Calculations on ZnO (+4.5% shear deformation between [0001] and [11-20]) with Tersoff (force field) yield an energy relative to the unstrained cell of 3.051 meV/atom and a shear stress of 1.711 GPa. Calculations on PtS [P42/m] (-4.5% uniaxial strain along [110], other dimensions held) with GGA-PBEsol yield an energy relative to the unstrained cell of 27.58 meV/atom and a uniaxial stress, positive in tension of -12.08 GPa. With GGA-PBEsol, we obtain for zinc blende SiGe [F-43m] (under uniaxial strain of +0.75% in the [110] direction) an energy relative to the unstrained cell of 0.501 meV/atom and a uniaxial stress, positive in tension of 1.069 GPa. Calculations on Ru2SrO6 [P-31m] (-4.5% biaxial (0001) strain at constant perpendicular cell length) with GGA-PBEsol yield an energy relative to the unstrained cell of 63.91 meV/atom and a mean in-plane stress, positive in tension of -17.60 GPa. Calculations on PdNiLaAs2 [I-4m2] (+1% (110) biaxial strain) with MACE-MPA-0 (machine-learned potential) yield an energy relative to the unstrained cell of 1.220 meV/atom and a mean in-plane stress, positive in tension of 1.049 GPa. With BEEF-vdW, we obtain for Sn2HfSe6 [R-3] (under uniaxial strain of +3.6% in the [11-20] direction) an energy relative to the unstrained cell of 7.891 meV/atom and a uniaxial stress, positive in tension of 2.348 GPa. Calculations on MoPt2-type Pt2W (under uniaxial strain of -2.25% in the [100] direction) with r2SCAN+SOC (remark: doubtful) yield an energy relative to the unstrained cell of 10.37 meV/atom. Calculations on ZnSe [P3m1] (+1% (0001) biaxial strain) with r²SCAN yield an energy relative to the unstrained cell of 1.882 meV/atom and a mean in-plane stress, positive in tension of 1.305 GPa. With GGA-PBEsol, we obtain for TiSiC2 [R3m] (+2% (0001) biaxial strain) an energy relative to the unstrained cell of 11.24 meV/atom and a mean in-plane stress, positive in tension of 7.533 GPa. Calculations on Zn3CdSe4 [P-4m2] (-1.5% (110) biaxial strain) with Stillinger-Weber (force field) yield an energy relative to the unstrained cell of 3.056 meV/atom and a mean in-plane stress, positive in tension of -1.381 GPa. Calculations on AlIn3O6 [P-6m2] (under uniaxial strain of +0.8% in the [11-20] direction) with MACE-MPA-0 (machine-learned potential) yield an energy relative to the unstrained cell of 0.349 meV/atom and a uniaxial stress, positive in tension of 1.099 GPa. With GFN1-xTB (tight binding), we obtain for Mo3S3Se2Te [Cm] (+1.5% (001) biaxial strain) (remark: doubtful: it relaxed to a cell whose proportions differ from the given one's by over 8%) an energy relative to the unstrained cell of 3.983 meV/atom and a mean in-plane stress, positive in tension of 2.203 GPa. Calculations on KRb3I4 [Cmmm] (-1% (001) biaxial strain) with SCAN+rVV10 yield an energy relative to the unstrained cell of 0.722 meV/atom and a mean in-plane stress, positive in tension of -0.239 GPa. Calculations on Tl2H2I3Br [Fmm2] (+0.5% (001) biaxial strain) with SCAN+rVV10 yield an energy relative to the unstrained cell of 0.112 meV/atom and a mean in-plane stress, positive in tension of 0.172 GPa. Calculations on Ag3LiNa2C6 [R32] (under uniaxial strain of +1.5% in the [11-20] direction) with GGA-PBEsol yield an energy relative to the unstrained cell of 0.159 meV/atom and a uniaxial stress, positive in tension of 0.181 GPa. Calculations on TiLi2N2 [P-3m1] (under uniaxial strain of +1.2% in the [1-100] direction) with rev-vdW-DF2 yield an energy relative to the unstrained cell of 1.315 meV/atom and a uniaxial stress, positive in tension of 3.917 GPa. Calculations on chalcopyrite AlAgTe2 (+0.8% (110) biaxial strain) with GGA-PBEsol yield an energy relative to the unstrained cell of 0.951 meV/atom and a mean in-plane stress, positive in tension of 0.635 GPa. With rev-vdW-DF2, we obtain for Pb4S2SeTe [P4mm] (under uniaxial strain of +3% in the [100] direction) an energy relative to the unstrained cell of 4.413 meV/atom and a uniaxial stress, positive in tension of 1.550 GPa. With r2SCAN+D3(BJ)+SOC, we obtain for Ti2Ba3O7 [Fmm2] (under uniaxial strain of -0.75% in the [010] direction) an energy relative to the unstrained cell of 0.419 meV/atom and a uniaxial stress, positive in tension of -1.281 GPa. Calculations on SiSSe [Ima2] (+2% biaxial strain in the (010) plane) with LDA (remark: doubtful: it relaxed to a cell whose proportions differ from the given one's by over 8%) yield an energy relative to the unstrained cell of 3.510 meV/atom and a mean in-plane stress, positive in tension of 1.151 GPa. With optB88-vdW, we obtain for α-GeS (+4.5% shear deformation between [010] and [100]) an energy relative to the unstrained cell of 2.329 meV/atom and a shear stress of 0.740 GPa. Calculations on AlScN2 [P-4m2] (+2% biaxial (110) strain at constant perpendicular cell length) with AM05 yield an energy relative to the unstrained cell of 10.02 meV/atom and a mean in-plane stress, positive in tension of 6.654 GPa. Calculations on Ga2Al2SbAs3 [Pmm2] (+0.75% (001) biaxial strain) with GFN1-xTB (tight binding) yield an energy relative to the unstrained cell of 0.605 meV/atom and a mean in-plane stress, positive in tension of 0.528 GPa. Calculations on AlGaS2Se [Cm] (under uniaxial strain of +1.2% in the [010] direction) with r²SCAN yield an energy relative to the unstrained cell of 0.957 meV/atom and a uniaxial stress, positive in tension of 1.158 GPa. Calculations on BAl4As4Sb [I-4m2] (+4.5% shear deformation between [100] and [001]) with GGA-PBEsol yield an energy relative to the unstrained cell of 6.720 meV/atom and a shear stress of 2.174 GPa. Calculations on 1T-SnSe2 [P-3m1] (under uniaxial strain of +1.5% in the [1-100] direction) with r2SCAN+D3(BJ) yield an energy relative to the unstrained cell of 1.800 meV/atom and a uniaxial stress, positive in tension of 1.452 GPa. Calculations on SnCuY3S7 [P63] (+2% (0001) biaxial strain) with r²SCAN yield an energy relative to the unstrained cell of 4.988 meV/atom and a mean in-plane stress, positive in tension of 1.823 GPa. With r²SCAN, we obtain for Al2Ga2P3Sb [R3m] (+4.5% shear deformation between [0001] and [1-100]) an energy relative to the unstrained cell of 5.874 meV/atom and a shear stress of 1.886 GPa. With CHGNet 0.3.0 (machine-learned potential), we obtain for Ga3AlCaO7 [P1] (+2% strain along the [010] axis, no transverse cell relaxation) an energy relative to the unstrained cell of 2.057 meV/atom and a uniaxial stress, positive in tension of 2.369 GPa. Calculations on AlAg8 [I4/mmm] (-3% (110) biaxial strain) with r2SCAN+SOC (remark: doubtful) yield an energy relative to the unstrained cell of 10.54 meV/atom. With PBEsol+D3, we obtain for MgCd4S4Se [R3m] (+1.6% (11-20) biaxial strain) an energy relative to the unstrained cell of 3.453 meV/atom and a mean in-plane stress, positive in tension of 1.454 GPa. With GGA-PBEsol, we obtain for Hg3SSe2 [P3m1] (-2.4% strain along the [11-20] axis, no transverse cell relaxation) an energy relative to the unstrained cell of 3.616 meV/atom and a uniaxial stress, positive in tension of -1.777 GPa.